DFT results

- In2Cu3 (R-3m): HSE06 formation enthalpy 0.20 eV per atom
- K4Zn4As2BiSb (I4mm, tetragonal): PET-MAD-S 1.6 (machine-learned potential) formation enthalpy -0.49 eV per atom
- Ba2HfO4 (barium hafnium oxide) (I4/mmm, tetragonal): HSE06 formation enthalpy -3.31 eV per atom
- Sc-Ru-Pd-Zn compound Sc4RuPd2Zn (R-3m, rhombohedral): HSE06 formation enthalpy -0.83 eV per atom
- RbNa2Cu3P2 (R-3m): PBEsol+D3 formation enthalpy -0.31 eV per atom
- Zr4TaC5 (zirconium tantalum carbide) (I4/m, tetragonal): PET-OMAD-S (machine-learned potential) formation enthalpy -0.93 eV per atom
- ordered WSe1.25Te0.75 (P3m1, trigonal): r²SCAN (remark: doubtful: it includes the strain energy of another functional's geometry) formation enthalpy -0.37 eV per atom
- W-Pt-Ni-Al compound WPtNi2Al4 (R3m, rhombohedral): r²SCAN formation enthalpy -0.47 eV per atom